DFT results

## Sn5SbAs6 (No. 8), (100) plane strained biaxially by +0.5%
DFT (PBE) results
volume: 26.3 Å³ per atom